DFT results

| Compound | Theory | Remark | out-of-plane height of Cr above the monolayer's outer atomic plane in the +1 charge state [angstrom] | Atomic charge of Cr by Bader partitioning, total charge +1 [e] | Total magnetic moment (spin only) in charge state 0 [μB] | Shortest Cr–S bond length, charge state 0 [angstrom] | out-of-plane height of Cr above the monolayer's outer atomic plane in the 0 charge state [angstrom] | Atomic charge of Cr by Bader partitioning, total charge 0 [e] |
|---|---|---|---|---|---|---|---|---|
| Cr atom adsorbed on the surface of a freestanding 1T-SnS₂ monolayer | HSE06 | such sites, shapes and spins missed their lab check | 0.43 | 1.16 | 4 | 2.38 | 0.48 | 1.00 |